Calculated properties

We ran PBE+D3(BJ) on β-AuSe (space group C2/m) (started as C2/m (form 1)) and found that its density of states within about 0.2 eV of the Fermi energy is 0.188 states/eV per atom. When trigonal ordered CuIn0.75Ga0.25O2 (space group P-3m1, trigonal) (-0.75% biaxial strain in the (0001) plane) is calculated with PBEsol (remark: doubtful), the hole effective mass (harmonic mean over directions) is 2.774 mₑ. We ran PET-OMat-S (machine-learned potential) on tetragonal Cd2ZnTe3 (space group I-4m2, tetragonal) and found that its B_0 is 37 GPa. When monoclinic ordered Ga0.75Al0.25As0.75Sb0.25 (space group Cm, monoclinic) (-1.6% uniaxial strain along [001]) is calculated with PET-OMat-S (machine-learned potential), the atomic volume is 25.0 Å3/atom. We ran r2SCAN on orthorhombic YInAlN3 (space group Imm2, orthorhombic) (at 16 GPa) and found that its unit cell dimension a is 3.120 Å, its lattice parameter b is 4.556 Å, its unit cell dimension c is 9.399 Å, its crystallographic density D_x is 6.778 g/cm3, its mean nearest-neighbor separation is 2.133 Å and its minimum first-shell coordination distance d_min of N is 2.061 Å. When trigonal NbSiCSn (space group P3m1, trigonal) is calculated with rev-vdW-DF2 (remark: doubtful: it includes the strain energy of another functional's geometry), the heat of formation is 0.50 eV per atom. We ran PBE on wurtzite tin carbide (+1.5% biaxial strain in the (0001) plane, other dimensions held) and found that its lowest zone-center optical phonon frequency (negative if imaginary) is 98.61 cm-1. When orthorhombic ordered Cd0.8Hg0.2S (space group Imm2, orthorhombic) is calculated with HSE06@PBE, the calculated electronic band gap is 1.66 eV.